Calculations on NaAlAsH in P63mc, no. 186 (external pressure of 12 GPa) with DFT-r2SCAN yield a static ε_r of 8.4. Calculations on BeCN2 in I-42d, no. 122 with r2SCAN+D4 yield a static ε_r of 6.5.